Computed values

## initially bare Si(100), with buckled dimers (p(2×2)), after adding 8.5 F per nm², one impact of a neutral 25 eV Ar atom, incident along the normal, aimed at a point 0.1 Å from the highest Si atom, on a line that passes 0.78 Å from F 1.4 Å above the top and 0.10 Å from Si at the top, slab at 0 K
PBEsol on r2SCAN geometries results
remark: not checked against measurements; one trajectory, not a mean
ΔE from the pre-impact slab and free projectile to the relaxed slab and everything that left it, at rest: 3.14 eV